| Crystal | Symmetry | System | Theory | Remark | Result |
|---|---|---|---|---|---|
| surface step AlH$_2$(N(CH$_3$)$_3$)* → AlH(N(CH$_3$)$_3$)* + H* on the Al-terminated Ni$_2$Al$_3$(10$\bar{1}$1) surface | - | - | harmonic transition-state theory on r2SCAN+rVV10//rev-vdW-DF2 | the same calculation in rev-vdW-DF2 missed its lab check on barriers | 200 °C forward rate constant, log10(k/s⁻¹) 9.1; 300 °C forward rate constant, log10(k/s⁻¹) 9.8; 400 °C forward rate constant, log10(k/s⁻¹) 10.4; log10 of the reverse rate constant in s⁻¹ at 300 °C, per site at unit coverages 8.4 |
| reaction MoO2(acac)2* → MoO(acac)2* + O* on Mo(321) precovered with 5.4 CH3 per nm² | - | 1.67 nm² cell, acac: acetylacetonate | r2SCAN+rVV10//rev-vdW-DF2 | the same calculation in rev-vdW-DF2 missed its lab check on clean surfaces' barriers; the barrier may be far too high, as the path may not begin at the reactant's lowest pose; the layer rearranges into a higher form than its reference, and a lower one may exist; the search may have missed a lower arrangement of the layer; the clean surface was searched harder than the layer; it binds differently on the clean surface | ΔΔE_TS (covered − clean, each vs. gas phase) 3.45 eV |
| short-circuited Ru(0001)/Hf$_{0.5}$Zr$_{0.5}$O$_2$(111)/Ru(0001) capacitor with a polar Pca2_1 film | - | 6-cation-layer film, cation-ordered, strained hcp Ru electrodes matching the film, abrupt single domain, cubic fluorite taken as zero polarization, Al in place of Ru in the top electrode's first plane, the top interface at the head of P | LDA on r2SCAN+rVV10 geometries | not checked against measurements | top-interface electron Schottky barrier shift with respect to the unmodified interface -0.62 eV |
| CuAu-type In$_{0.5}$Ga$_{0.5}$As | - | Br interstitial migration, an ordered alloy, path: the lowest for long-range travel within one plane, charge -1 | r²SCAN | not checked against measurements | lowest principal value of the elastic dipole difference, saddle point minus orientation-averaged ground state (positive = expansive) -2.8 eV; intermediate principal value of the saddle-point elastic dipole tensor relative to the orientation-averaged ground state (positive = expansive) 1.1 eV; maximum eigenvalue of the elastic dipole difference P$_{saddle}$ − ⟨P$_{gs}$⟩, with ⟨ ⟩ the average over orientations (positive = expansive) 11.7 eV |
| In-Zn-O in the amorphous phase (In:Zn at. ratio 1:1) | - | In atom (bonded to 5 O and 1 H; to 5 O without the defect; 2.08 Å from the defect) at an O vacancy with one H 3.4 Å away (charge -1; as H on metal; the missing O was bonded to 3 In and 1 Zn; the metals nearest to the vacant site are Zn at 1.6 Å, In at 1.9 Å, In at 1.9 Å, In at 2.8 Å and In at 3.4 Å) | HSE06 on r2SCAN geometries | such values missed their lab check, which had only other elements; a learned potential made the glass; it may ionize in a larger cell; metals trap two of the electrons, and in HSE06 such forms are almost never as stable as charge +1 | QCC C_Q for In-115 -158 MHz |
| adsorbed Al(CH$_3$)Br on the Al-terminated ZrAl$_3$(110) slab in the D0₂₃ structure | - | - | rev-vdW-DF2 | this method missed its lab check | formation energy ΔE$_f$ with respect to solid aluminum and gaseous HBr, CH$_4$ and H$_2$ -1.69 eV |
| GaN (gallium nitride) | - | interstitial Mo, charge +2, spin 1, about Cs symmetry, nucleus: N with 3 Ga at 1.93 to 1.96 Å and 1 Mo at 2.08 Å, 2.08 Å from the atom with the most spin | HSE | - | local p-channel spin population (PAW-sphere projection) 0.081 electrons |
| the aqueous oxidation of the Si-Ge bond of Si(OH)2-Ge on an edge of a ten-atom cage cut from silicon and capped with H, as on a (100) face, with Si elsewhere (a cluster model of SiGe) by peracetic acid | - | 3 further explicit waters, etchant at 1 mol/L, multistep oxidation | ωB97M-V/SMD//B3LYP-D4 | this method missed its lab check | relative electronic energy of the pre-reactive complex (separated reactants set to zero) -48.7 kJ/mol; electronic energy ΔE of transition state 1 (hydrogen transfer and Si–O bond formation) referenced to the free reactants 2.3 kJ/mol; electronic energy ΔE of the addition intermediate referenced to the free reactants -11.1 kJ/mol; ΔE(TS2) relative to separated reactants, Ge-O formation with Si-Ge and O-O cleavage -2.1 kJ/mol; electronic energy ΔE of the product complex referenced to the free reactants -505.3 kJ/mol |
| YF$_3$(010) with one added YF$_3$ unit | - | reaction Y* + 3 F* → YF3(g) at the added Y atom (originally bonded to 6 F), A = 1.66 nm² per surface cell | ωB97M-V//r2SCAN+rVV10 | not checked against measurements | E$_{des}$ of the etch product 3.41 eV |
| Ir(111)-(2×2)-O (0.25 ML O in fcc hollows) with 3.9 F per nm² adsorbed | - | removal of one surface atom as IrF(g), A = 1.02 nm² per surface cell | rev-vdW-DF2//r2SCAN+rVV10 | not checked against measurements; an upper bound | E$_{removal}$ (easiest site found, any ligands from the surface) 7.80 eV |
| bare monoclinic HfO2(001) | - | ordered monolayer of the thiol C6H5F9S (R-SH → RS* + H*, R = 1H,1H,2H,2H-perfluorohexyl, H* on a surface anion), 3.79 molecules per nm², 1 per cell | rev-vdW-DF2 | - | no. of gauche bonds in tails 0 per cell; average number of bonds to the surface 2 per molecule; mean bond length between adsorbate S and surface Hf 2.75 Å |
| clean anatase TiO$_2$(101) | - | reaction Sn(NMe2)4 → Sn(NMe2)3* + NMe2* (dissociative adsorption), lateral cell size 1.16 nm² | HSE06-D3(BJ)//r2SCAN+rVV10 | not checked against measurements | reactant adsorption energy (negative if bound) -2.53 eV; E(product) − E(separated reactants) -2.59 eV; ΔE$_r$ (separated reactants → product) at the best site found -2.94 eV |
| interstitial H in amorphous In-Sn oxide (In:Sn = 5:1) | - | 155-atom sample no. 2, Fermi level at the conduction band minimum, against ½H2 | HSE | a learned potential made the glass; not checked against measurements | formation energy of the charge -1 defect at its most stable site, with only hydrides counted in the -1 state 0.90 eV |
| α-quartz SiO$_2$(0001) slab with a geminal hydroxyl coverage of 9.7 OH/nm² | - | ordered monolayer of the aminosilane C10H16F9NSi (O-H* + R-SiMe2(NMe2) → O-SiMe2R* + HNMe2, R = 1H,1H,2H,2H-perfluorohexyl), coverage 1.95 molecules nm⁻², 2 per surface cell | rev-vdW-DF2 | this kind of calculation missed its lab check; such changes were mostly too negative | coating-induced work function change Δφ from the vacuum level shift under flat-band conditions -0.06 eV |
| TiO$_2$ in the rutile structure with S occupying 1 of the O sites in 16 formula units | - | stress-free, space group Fmm2, the ideal rutile cell's axes a ≤ b, single domain at 0 K and fixed strain | LDA | the same calculation in r2SCAN+rVV10 missed its lab check; the rutile cell can't hold a distortion that may lower it; a very soft mode makes the permittivity uncertain along one axis; the cell is polar, so this may be a frozen ferroelectric's response; undoped rutile TiO2 comes out much too soft | minimum principal static relative permittivity 57.2; intermediate principal value of the static permittivity tensor 367; static relative permittivity ε$_r$ (maximum principal value) 444 |
| MgO (magnesium oxide) | - | Ga–Ga defect pair (Ga$_\text{Mg}$–Ga$_\text{Mg}$), charge +1, spin 1/2, about C2v symmetry, nucleus: O with 2 Ga at 2.03 to 2.27 Å and 4 Mg at 2.05 to 2.21 Å, 2.27 Å from the atom with the most spin, mean of 2 alike | HSE | this charge is never the stable one | oxygen-17 hyperfine interaction tensor eigenvalue closest to zero -132 MHz; ¹⁷O A-tensor eigenvalue of intermediate magnitude -132 MHz; principal component of A(¹⁷O) with the largest absolute value -164 MHz; core-polarization contribution to the ¹⁷O isotropic hyperfine coupling constant 5.96 MHz |
| zinc blende BeO | - | unstrained | HSE06 on r2SCAN+rVV10 geometries | not checked against measurements | total energy difference with respect to the wurtzite phase 15.8 meV per formula unit |
| Ta$_2$N (ditantalum nitride) | P$\bar{3}$1m, No. 162 | substitutional Os impurity at the N site, energetically preferred site among the inequivalent ones | r²SCAN | - | Bader charge on Os -1.87 e; local magnetic moment on Os 0 μ_B; trace of the relaxation volume tensor 17.3 Å³; minimum Os-Ta distance 2.33 Å |
| SiH$_2$I$_2$* on bixbyite In$_2$O$_3$(111) fluorinated with 3.4 bridging F per nm² | - | not dissociated, surface concentration 0.56E14 cm-2 | rev-vdW-DF2//r2SCAN+rVV10 | not checked against measurements; partly dissociated, with a bond stretched by over 18%; at best metastable, as a reacted form is lower in r2SCAN+rVV10; a bond of the surface opens | adsorbate binding energy E$_b$ (more negative = stronger binding) -1.54 eV |
| rutile tin dioxide | P4$_2$/mnm, No. 136 | substitutional N impurity at the O site, N↑ − N↓ equivalent to 2 μB at q = +3 and 1 μB at q = +2 | DD-r2SCAN | it has rearranged away from the named sites; one charge is never the lowest (negative U); such values missed their lab check | vertical emission energy for radiative electron capture at charge state +3 0.97 eV; E$_{opt}$ (vertical), hole photoionization to the valence band from charge +3 3.02 eV |
| Al$_3$Y | P6$_3$/mmc, No. 194 | randomly placed Al atoms on Y sites, c = 6.2/100 per lattice site, or 25% relative to Y sites only | GGA-PBEsol | - | minimum interatomic distance r$_{min}$ for Y-Y pairs 3.90 Å; d$_{min}$(Y–Al) 2.92 Å; minimum interatomic distance r$_{min}$ for Al-Al pairs 2.67 Å |
| AlN (aluminum nitride) | - | Ti–Hf defect pair (Ti$_\text{Al}$–Hf$_\text{Al}$), charge 0, spin 1, about C1 symmetry, nucleus: Al with 4 N at 1.85 to 1.90 Å, 3.15 Å from the atom with the most spin | DD-PBE0 on HSE06 geometries | the isotropic part lacks core polarization | ²⁷Al isotropic hyperfine coupling constant 20.1 MHz; ²⁷Al dipolar hyperfine coupling b (A$_∥$ = a$_{iso}$ + 2b) 1.18 MHz |
| beta-Si3N4 | P63/m | Ge on Si's site next to Ge on Si's site, net spin 1 μB at charge -1 and 0 μB at charge -2, in a metastable form at charge -1 | HSE | it has rearranged away from the named sites; one charge is never the lowest (negative U); such values missed their lab check | emission FWHM at 0 K for electron capture in charge state -1 0.58 eV; emission FWHM at 0 K for hole capture in charge state -2 0.50 eV |
| Ga-Zn-O in the amorphous phase (Ga:Zn at. ratio 2:1) | - | O atom (bonded to 2 Ga and 1 Zn; 1.66 Å from the defect) at interstitial H (charge -1; as a hydroxyl; nearest metals Ga at 2.4 Å, Ga at 2.4 Å, Ga at 2.7 Å, Zn at 2.8 Å and Ga at 3.1 Å) | LAK on r2SCAN geometries | such values missed their lab check; a learned potential made the glass; metals trap two of the electrons; includes a lasting rearrangement of the glass; the sign means little, as η is near 1 | ¹⁷O C_Q 3.61 MHz |
| 2×1-reconstructed (100) face of silicon with each row consisting of identically oriented OH–Si–Si–H dimers | - | band of the Si-O stretch of O bonded to Mo and Si (mixed with the symmetric Mo-O stretch of O bonded to Mo and Si; the higher in wavenumber of 2 such; one mode per cell) at the reacting site after the step O-H* + O-MoO2Cl* → (O)2MoO2* + HCl (earlier: MoO2Cl2 binds at O-H and loses Cl as HCl), A$_{cell}$ = 1.2 nm² | GGA-PBEsol | the product may have lower forms | ω$_{harm}$ 816 cm-1 |
| β-Ga2O3 | C2/m | P on O's site, on the 4i site with 3 Ga neighbours at a mean 1.87 Å | r2SCAN with HSE06 band edges | this method missed its lab check | highest stable charge state 7 e |
| Cu$_2$Al$_3$ | P$\bar{3}$m1, No. 164 | vacancy–C defect pair (V$_\text{Al}$–C$_\text{i}$), Al(1a) vacancy | r²SCAN | not checked against measurements; a lower pair with a displaced host atom isn't counted; only metastable, as the same atoms are lower as a pair | E$_f$ − E$_f$,min for C sites, Cu-rich limit bounded by zero native defect formation energy 1.82 eV; E$_f$ − E$_f$,min for C sites, Al-rich limit bounded by zero native defect formation energy 2.61 eV; E$_f$ − E$_f$,min for C sites at mid-range chemical potentials 2.21 eV |
| C (carbon) | Fd$\bar{3}$m, No. 227 | C–S defect pair (C$_\text{i}$–S$_\text{C}$), charge +2, C1 symmetry, atom: the defect's C, with 3 C and 1 S as neighbours | r²SCAN | - | single-atom spring constant k$_{max}$ along the stiffest direction with all other atoms clamped 93.3 eV/Å²; on-site force constant along the intermediate principal axis (all other atoms fixed) 47.0 eV/Å²; self-force constant along the softest principal axis with the rest of the lattice frozen 31.1 eV/Å² |
| Re | P63/mmc | free-standing 0.42 nm thick (10-11) film, 4 atomic layers, both faces Re-terminated and cut 0.35 Å above the next layer, 300 K, current along [1-210], by projection on atomic spheres | r²SCAN | - | relative contribution of atomic layer 1 from the top to the ballistic conductance 27.3 %; relative contribution of atomic layer 2 from the top to the ballistic conductance 22.7 % |
| Ni (nickel) | Fm$\bar{3}$m, No. 225 | fully relaxed (111)[$\bar{1}$$\bar{1}$2] shear deformation | GGA-PBEsol | past the first instability in PBEsol | ρv² of the slowest elastic wave under 17.5% shear strain -5.7 GPa; ρv² of the slowest elastic wave under 21% shear strain -20.0 GPa |
| In-Ga-O in the amorphous phase (In:Ga at. ratio 1:1) | - | O atom (bonded to 2 In and 1 Ga; 2.58 Å from the defect) at an O vacancy holding one H (charge -1; as H on metal; the missing O was bonded to 2 In and 1 Ga; nearest metals Ga at 1.5 Å, In at 1.8 Å, In at 2.3 Å, Ga at 3.0 Å and Ga at 3.3 Å) | r²SCAN | such values missed their lab check; a learned potential made the glass; it may ionize in a larger cell; metals trap two of the electrons, and in HSE06 such forms are almost never as stable as charge +1; the sign means little, as η is near 1 | ¹⁷O C_Q -6.11 MHz; asymmetry parameter η of the electric field gradient tensor 0.91 |
| amorphous Al$_2$O$_3$ with 7.2 OH groups/nm² | - | surface Al atom (bonded to 4 O, and to N of the adsorbate; 1.0 Å below the adsorbate-free surface's top heavy atom) beside intact adsorbed Ta(NMe2)5, at a coverage of 0.45/nm² | PBEsol ΔSCF on r2SCAN+rVV10 geometries | its lab check passed, but had no case like this; one small patch, and a learned potential made the glass; the surface is metastable, as it has a lower form; partly dissociated, with a bond stretched by over 18%; at best metastable, as a reacted form is lower; a bond of the surface opens | E$_B$(Al 2p3/2) − E$_B$(substrate Al 2p3/2) 0.16 eV |